SiH(NMe2)3 adsorbed on bare rutile SnO2(110), coverage 0.78 per nm², intact by r²SCAN+rVV10 (remark: at best metastable, as a reacted form is lower in r2SCAN+rVV10) -> net Bader charge of the adsorbate 0.30 e, adsorption-induced change in vacuum level, ΔE_vac -1.92 eV
hydroxylated bixbyite Y₂O₃(111) (3.1 bridging OH per nm²) with adsorbed HCOOH, associative (non-dissociative) adsorption at 0.52 nm⁻² by r²SCAN+rVV10 (remark: at best metastable, as a reacted form is lower in r2SCAN+rVV10) -> net Bader charge of the adsorbate -0.28 e, adsorption-induced change in vacuum level, ΔE_vac 0.30 eV